Compound; Space group; Method; Formation energy correction (RPA) [eV atom⁻¹]
rock-salt scandium monosulfide; -; derived from r2SCAN and from the RPA on formation and cohesion (on PBE's orbitals); 0.07
L12 TiPt3; Pm-3m; derived from r2SCAN and from the RPA on formation and cohesion (on PBE's orbitals); 0.02
rock-salt scandium mononitride; -; derived from r2SCAN and from the RPA on formation and cohesion (on PBE's orbitals); 0.11
ZrNH; F-43m; derived from r2SCAN and from the RPA on formation and cohesion (on PBE's orbitals); 0.15
Cs3(B12H12)Br; R-3m; derived from r2SCAN and from the RPA on formation and cohesion (on PBE's orbitals); 0.02
tetragonal Li8N2Se; I41md; derived from r2SCAN and from the RPA on formation and cohesion (on PBE's orbitals); 0.01
half-Heusler VCoSn; -; derived from r2SCAN and from the RPA on formation and cohesion (on PBE's orbitals); -0.13
AlB2-type VB2; P6/mmm; derived from r2SCAN and from the RPA on formation and cohesion (on PBE's orbitals); 0.05